Calculated properties

Calculations on Ti3VSi2C2 [P3m1, No. 156] with GGA-PBEsol yield a density of states within about 0.4 eV of the Fermi energy of 0.453 states/eV per atom.
With GGA-PBE, we obtain for the (11-20) surface of wurtzite MgTe [P63mc] (9.2 Å film) a valence band maximum below the vacuum level of 5.90 eV.
Calculations on a neutral Sn monovacancy (V_Sn) (site 2 of 2) in PdAuSn8 [C2, No. 5] (vs. pure elements, 30 atoms/cell) with GGA-PBE yield an E_f of 0.77 eV.
Calculations on MgZn3S2Se2 [P3m1] with PBE0@PBE yield a computed E_g^dir of 3.213 eV.
With DFT-LDA, we obtain for MgCdPbO4 [Imma] a mean Mg–neighbor distance (6 nearest neighbors) of 2.103 Å.
Calculations on a 2D sheet of BiGaCS [R3m, No. 160] (2-layer slab) with PBE+D3(BJ) yield an avg. NN distance r_NN of 2.139 Å, a thickness between the outermost atoms of 12.09 Å and an average layer spacing d_avg of 8.021 Å.
With PBE+D3(BJ), we obtain for a 2D sheet of ZrTiTe4 [P2/m, No. 10] (2-layer slab) a work function Φ of 4.87 eV.
Calculations on AlB5N6 [Cm, No. 8] with rev-vdW-DF2 yield a computed energy band gap of 2.63 eV.
With PET-OMAD-S (machine-learned potential), we obtain for YLuAsBi [R3m, No. 160] a frequency of the lowest Γ-point optical mode (negative values denote imaginary frequencies) of 84.98 cm^-1.
Calculations on a neutral Bi-on-Se antisite defect (Bi_Se) (site 3 of 3) in nevskite (bismuth monoselenide) [P-3m1, No. 164] (in the bismuth-rich limit, using a cell of 36 atoms) with PBE+D3(BJ) (remark: doubtful) yield an E_f of 0.18 eV.
Calculations on a NiTi martensite(010) slab (9.9-Å-thick slab) with GGA-PBEsol yield a density of states within about 0.2 eV of the Fermi energy of 0.996 states/eV per atom.
Calculations on a neutral I-on-Br antisite defect (I_Br) in Cs4I3Br [Im-3m, No. 229] (supercell of 32 atoms) with GGA-PBE yield a computed largest energy gap near the Fermi level of 3.768 eV and a computed energy gap between occupied and unoccupied states of 3.768 eV.
With rigid-ion Morse (force field), we obtain for Sn2GeSiO8 [P2/m, No. 10] a VRH shear modulus G of 129.2 GPa, an E_VRH of 331.1 GPa and a frequency of the highest optical mode at Γ in the computed cell of 927.8 cm^-1.
Experiment gives BP (F-43m) a = 4.538 Å (zincblende, 298 K). With GGA-PBEsol, we obtain for cubic boron phosphide a lattice constant a of 4.523 Å.
Calculations on a 2D sheet of CaH4CdO4 with RPBE yield an electron affinity of 1.54 eV.
When bulk HfO2 (phase not stated) is measured, the smallest direct gap is 5.9 eV. Calculations on a tetragonal hafnium dioxide(100) slab (7.2-Å-thick slab) with GGA-PBE yield a computed E_g^dir of 3.756 eV.
With PET-OMat-S (machine-learned potential), we obtain for In4N3Cl3 [Cm] a frequency of the lowest Γ-point optical mode (negative values denote imaginary frequencies) of 38.25 cm^-1.
With GGA-PBE, we obtain for LaY4N5 [R-3m, No. 166] a lattice constant a of 3.520 Å and a c lattice constant of 43.34 Å.
Calculations on a delta′-LiAl3(111) slab (11.6-Å-thick slab) with GGA-PBE yield a surface energy γ of 0.79 J/m².
Calculations on a sodium zinc antimonide(100) slab [P4/nmm, No. 129] (6.6-Å-thick slab) with RPBE (remark: doubtful: it includes the strain energy of another functional's geometry) yield a surface energy γ of 0.38 J/m².
With r²SCAN, we obtain for a tetragonal strontium hafnate(100) slab [I4/mcm, No. 140] (5.7-Å-thick slab) (remark: doubtful: it includes the strain energy of another functional's geometry) a surface energy γ of 1.30 J/m².
In experiments on TiO2 (anatase, I41/amd), the smallest direct gap is 3.5 eV. Calculations on TiO2 [Pnma] with PBEsol+U yield a computed E_g^dir of 3.646 eV.
With GGA-PBE, we obtain for a 2D sheet of antimony(III) sulfide an electron affinity of 4.27 eV.
With GGA-PBEsol, we obtain for Si substituting for C in HfNb2CN2 [P-3m1] (1 in 4) a substitution energy of 3.02 eV.